gaseous IrCp(CO)(PF3), name: carbonyl(cyclopentadienyl)(trifluorophosphine)iridium by ωB97M-V//ωB97X-D3(BJ) → cation relaxation energy (E_relaxed − E_neutral geometry) -0.44 eV
the gas-phase dissociative electron attachment e⁻ + tBuCl → tBu + Cl⁻, parent molecule: tert-butyl chloride by CCSD(T)//ωB97X-D3(BJ) (remark: not checked against measurements) → Eth (thermochemical, 0 K) 0.09 eV
CoSi₂ (Fm3̄m, no. 225), unsupported (111) film with a thickness of 3.07 nm, made, atomic layers: 30, termination: Si on Co (both surfaces), as-cut outer layer spacing: 0.77 Å, adsorbate: H (ordered, top surface), coverage: 8.2 atoms/nm², temperature: 300 K, current direction: [12̄1] by r2SCAN (remark: not checked against measurements) → ballistic-limit G/W 27.3 G₀/nm, conductance per unit cross-section in the ballistic limit 0.690 ×10¹⁵ S/m², (G_bal/A)/(G_bal/A)_bulk 0.850, fraction of bulk conductivity at the same constant scattering time 0.723, G_bal/G_bal,clean along the same crystal direction 0.907
free pair of neutral lithium and sodium atoms, state: lowest found, ratio: interaction energy / unscreened nuclear repulsion energy by scalar-relativistic r²SCAN (remark: not checked against measurements) → V(r)/[Z₁Z₂e²/(4πε₀r)] at a separation of 0.25 Å 0.281, V(r)/[Z₁Z₂e²/(4πε₀r)] at a separation of 0.3 Å 0.232, V(r)/[Z₁Z₂e²/(4πε₀r)] at a separation of 0.35 Å 0.199, V(r)/[Z₁Z₂e²/(4πε₀r)] at a separation of 0.4 Å 0.175, V(r)/[Z₁Z₂e²/(4πε₀r)] at a separation of 0.45 Å 0.156, V(r)/[Z₁Z₂e²/(4πε₀r)] at a separation of 0.5 Å 0.136
amorphous-phase InGaZnO₄, O atom (bonded to 2 Ga and 1 Zn; 2.18 Å from the defect) at interstitial H (charge +1; as a hydroxyl; nearest metals Ga at 2.5 Å, In at 2.6 Å, In at 2.8 Å, Zn at 2.8 Å and Ga at 2.8 Å) by r2SCAN (remark: not checked against measurements; a learned potential made the glass; without the cell's charged background, about 0.2 eV higher per unit of positive charge; with the core hole its sign may differ) → O 1s BE shift (initial state only) vs. mean O BE of the defect-free film 0.23 eV, initial-state oxygen 1s core-electron binding energy minus that of the same atom without the defect 0.21 eV
surface reaction SiClOC(CH₃)(CHC(CH₃)(O))(ads) → SiOC(CH₃)(CHC(CH₃)(O))(ads) + Cl(ads) on PtSi(011) with Si termination (b < a < c setting) by RPBE//rev-vdW-DF2 → activation barrier relative to the adsorbed reactant 0.54 eV
adlayer of TaCp on Al-terminated Al3Ta(110), periodic surface cell of 1.86 square nanometres by rev-vdW-DF2 (remark: not checked against measurements; lies above a mixture of thinner and denser layers in rev-vdW-DF2) → E_f per adsorbate at 1.6 nm⁻² (average, referenced to Ta(s), CH₄(g) and H₂(g)) 4.75 eV, E_f per adsorbate at 2.2 nm⁻² (average, referenced to Ta(s), CH₄(g) and H₂(g)) 4.82 eV
reaction Co(EtCp)2* → Co(cyclo[C(CHCH3)CHCHCHCH])(EtCp)* + H* on Co(0001) by rev-vdW-DF2 → C-H bond length in the transition state (breaking bond) 1.48 Å, ν_imag of the transition state (magnitude, slab frozen) 808 cm-1, net Bader charge of the adsorbate at the transition state -0.14 e, ZPE correction to Ea,fwd -0.16 eV
amorphous indium gallium zinc oxide with an atomic ratio of In:Ga:Zn = 1:3:2, O atom (bonded to 1 In, 1 Ga and 2 Zn at 1.88 to 2.21 Å), quenched structure 7, no defects by r²SCAN with semicore states (remark: such values missed their lab check; a learned potential made the glass) → ¹⁷O QCC (C_Q) -2.26 MHz
gas-phase ion-pair formation e⁻ + In(allyl)2 → In(allyl)⁺ + allyl⁻ + e⁻ by r²SCAN-D4//ωB97X-D3(BJ) (remark: not checked against measurements) → Eth (thermochemical, 0 K) 6.75 eV
NiCl₂(101̄4) surface, reaction Ni* + 2 Cl* + HI(g) → Ni vacancy + NiClI(g) + HCl(g) at a top Ni atom (originally bonded to 5 Cl), in-plane supercell area: 1.44 nm2 by HSE06-D3(BJ)//r²SCAN+rVV10 (remark: r2SCAN+rVV10 missed its lab check on which materials etch) → overall reaction energy per atom removed 3.07 eV
cleavage of the Si–O bond by aqueous F⁻ in the Si(OSiH₃)F₂-OSiH₃ cluster model of SiO₂, 3 added explicit waters, c(etchant) = 1 mol/L, along the associative path by ωB97M-V/SMD//B3LYP-D4 (remark: this method missed its lab check) → third-intermediate (adduct) electronic energy relative to the reactants at infinite separation -59.6 kJ mol⁻¹, electronic energy change from the isolated reactants to the fourth TS (cleavage of the silicon–oxygen bond) -56.2 kJ mol⁻¹, electronic energy of the post-reaction complex with respect to the separated reactants -83.0 kJ mol⁻¹
monoclinic ZrO₂ (P2₁/c, no. 14), silicon-hydrogen pair (Si_{Zr}–Hᵢ), q = -1, point group C1 by r2SCAN → bond length r(Si–H) in the defect centre 1.403 Å, total spin magnetic moment 0 Bohr magnetons
aqueous conversion of [WO2(H3SiO4)(OH)(H2O)2] (distorted octahedral, singlet, ligand bound by 1 O, protonated at O ×3) to [WO2(H3SiO4)(OH)(H2O)] (trigonal bipyramidal, singlet, ligand bound by 1 O, protonated at O ×3), balanced by liquid water; ligand, in any protonation state: silicate by LC-ωPBE-D3(BJ)/SMD//B3LYP-D4 with no outer waters (remark: not checked against measurements) → standard Gibbs energy change at 25 °C 11.1 kJ mol⁻¹
CF₂SO₂OH⁻ + F dissociation channel of electron attachment to an isolated CF₃SO₃H molecule, parent molecule: trifluoromethanesulfonic acid by ωB97M-V//ωB97X-D3(BJ) (remark: not checked against measurements) → Eth (thermochemical, 0 K) 2.65 eV
amorphous In-Zn oxide (In:Zn = 1:1), In atom (neighbours O at 2.12, 2.13, 2.15, 2.20 and 2.23 Å; nearest metal Zn at 3.11 Å; 3.04 Å from the defect) at interstitial H (charge +1; as a hydroxyl; nearest metals In at 2.6 Å, Zn at 2.6 Å, In at 2.7 Å, In at 2.9 Å and In at 3.0 Å) by r²SCAN ΔSCF (remark: not checked against measurements; a learned potential made the glass; includes a lasting rearrangement of the glass; without the cell's charged background, about 0.2 eV higher per unit of positive charge) → In 3d chemical shift in binding energy, referenced to the average of all In sites in the defect-free film 0.13 eV
reactant complex of the gas-phase reaction HfCp2Cl2 + Si(OH)(CH3)(OSiH3)2 → Hf(OSi(CH3)(OSiH3)2)Cp2Cl + HCl, singlet; second reactant: a molecular model of a silanol beside a methyl; surface modeled: a low-k organosilicate by ωB97M-V//ωB97X-D3(BJ) (remark: not checked against measurements) → enthalpy relative to the separated reactants at 298 K -43.4 kJ mol⁻¹
a-Si₃N₄ with 4.3 NH₂/nm² and 4.3 NH/nm², reaction N-H* + B2H6 → N-B2H5* + H2, lateral cell area 1.16 nm², under 10 Pa of gas by transition-state theory on ωB97M-V//r²SCAN+rVV10 (remark: r2SCAN+rVV10 missed its lab check on sticking probabilities; a higher saddle may lie on the way; its edge-sharing tetrahedra may be unusually reactive; one patch of a glass that a learned potential made; other bonds change too; the saddle may be that of another motion; the slab has a lower form; with estimated vibrations) → lg(k/s⁻¹) for the reaction starting from the adsorbed state, 250 °C -7.5
GaN (hexagonal, P63mc) with 6.25% Zn occupancy on the Ga site (2.7×10²¹ cm⁻³), periodic charge-neutral doping, pristine r2SCAN lattice constants, SOC not included by r2SCAN (remark: not checked against measurements) → rigid-band Fermi energy measured downward from the valence band edge of the dopant-free host at matched hole density 0.269 eV, DOS(EF) of the pristine host under equivalent rigid-band hole doping 1.6e+22 per eV per cm³
gaseous MoCl(NCMe)2⁻, triplet, rearranged, anion of: bis(acetonitrile)chloromolybdenum by ωB97X-D3(BJ) → ZPVE 2.610 eV
unsupported 5-cation-layer (111) slab cleaved from ferroelectric o-HfO₂ (Pca21), polar axis along c, 1×2 cell, OH⁻ added to the positive face and H⁺ to the negative face, 3 of each per 90 Å² cell by one-shot HSE06 on r²SCAN+rVV10 orbitals and geometries (remark: this method missed its lab check; sensitive to the arrangement of H; the k-mesh can miss a band edge) → ionization energy from the bulk VBM at the positive polar surface 7.39 eV, ionisation energy from the bulk band edge (polarisation's negative face) 6.55 eV
HfSiO4 (I41/amd), N on O's site next to interstitial H, charge +2, C1 symmetry, local vibrational mode: the 4th highest of 4, in a phonon gap by r2SCAN (remark: its lab check passed, but had no case like this) → H→D isotope shift of the defect's harmonic vibrational frequency -14.6 cm-1, H/D wavenumber ratio in the harmonic approximation on deuteration of the defect 1.020, Δω_harm (¹⁴N → ¹⁵N at the defect N) -9.9 cm-1, ¹⁶O → ¹⁸O isotope shift of the harmonic frequency for an O atom 1.51 Å from the defect N atom -14.9 cm-1
NiSi (Pnma), S trapped at a vacancy of Ni, S next to 4 Si and 1 Ni, including the vacancy's formation, S taken from S2 gas, removed Ni referred to the pure element by RPBE on rescaled r²SCAN geometries (remark: not checked against measurements) → solution energy without ZPE correction 2.91 eV, solution energy including r2SCAN zero-point energy 2.94 eV
solid Ag(C9H27Si4)(C11H20N2) (C9H27Si4 has SMILES C[Si](C)(C)[Si-]([Si](C)(C)C)[Si](C)(C)C, C11H20N2 has SMILES CC(C)(C)n1[c-][n+](C(C)(C)C)cc1), molecular solid, space group: P21/c, formula units per primitive cell: 4 by PBE0-D4//rev-vdW-DF2 (remark: the same calculation in rev-vdW-DF2 missed its lab check on differences between like compounds) → static sublimation energy without vibrational contributions 140.5 kJ mol⁻¹, approximate solid-to-gas enthalpy change at 298 K (static energy change − 2RT) 135.5 kJ mol⁻¹, static sublimation energy (D4 dispersion term only) 152.3 kJ mol⁻¹